Simulation summary

zinc-blende InP (F-43m), Mg on In's site next to Sn on In's site, charge 0, atom: Mg with 4 P at 2.50 to 2.55 Å, part of the defect; PBEsol ΔSCF on r2SCAN geometries (remark: such values missed their lab check, which had only other elements; one k-point can split like atoms by about 0.3 eV; the frozen core may make Mg's shifts 10 to 20% too large); Mg 2p core-level binding energy shift relative to substitutional Mg on the In site in charge state -1 0.29 eV
cubic Sc2O3 (Ia-3), Mg–Mg defect pair (Mg_Sc–Mg_Sc), charge 0, on the Sc site with 6 O at 2.08 to 2.16 Å and the Sc site with 6 O at 2.12 Å, atom: Mg with 6 O at 2.04 to 2.10 Å, part of the defect; r2SCAN ΔSCF (remark: such values missed their lab check, which had only other elements; the frozen core may make Mg's shifts 10 to 20% too large); Mg 2p core-level binding energy shift relative to substitutional Mg on the Sc site in charge state -1 0.21 eV; initial-state term of ΔE_B(Mg 2p) (reference: Mg on the Sc site, defect charge -1) 0.23 eV; Mg 2p XPS shift due to final-state effects (referenced to magnesium substituting for scandium in the -1 charge state) -0.02 eV
monoclinic ZrO2 (P21/c), F on O's site next to Mg on Zr's site, charge -1, on the O site with 3 Zr at 2.05 to 2.16 Å, atom: Mg with 6 O at 2.02 to 2.51 Å and 1 F at 2.17 Å, part of the defect; PBEsol ΔSCF on r2SCAN geometries (remark: such values missed their lab check, which had only other elements; the frozen core may make Mg's shifts 10 to 20% too large); Mg 2p core-level binding energy shift relative to substitutional Mg on the Zr site in charge state -2 0.38 eV
rhombohedral LaAlO3, Mg–Sr defect pair (Mg_Al–Sr_La), charge 0, atom: Mg with 6 O at 1.96 to 2.19 Å, part of the defect; HSE06 ΔSCF on r2SCAN geometries (remark: such values missed their lab check, which had only other elements; the frozen core may make Mg's shifts 10 to 20% too large); Mg 2p core-level binding energy shift relative to substitutional Mg on the Al site in charge state -1 0.53 eV
zinc-blende GaAs (F-43m), Mg on Ga's site next to N on As's site, charge -1, atom: Mg with 1 N at 2.12 Å and 3 As at 2.62 Å, part of the defect; PBEsol ΔSCF on r2SCAN geometries (remark: such values missed their lab check, which had only other elements; one k-point can split like atoms by about 0.3 eV; the frozen core may make Mg's shifts 10 to 20% too large); Mg 2p core-level binding energy shift relative to substitutional Mg on the Ga site in charge state -1 0.59 eV
monoclinic HfO2 (P21/c), Mg on Hf's site next to S on O's site, charge 0, on the O site with 3 Hf at 2.04 to 2.14 Å, atom: Mg with 6 O at 1.96 to 2.39 Å and 1 S at 2.66 Å, part of the defect; PBEsol ΔSCF on r2SCAN geometries (remark: such values missed their lab check, which had only other elements; the frozen core may make Mg's shifts 10 to 20% too large); Mg 2p core-level binding energy shift relative to substitutional Mg on the Hf site in charge state -2 0.74 eV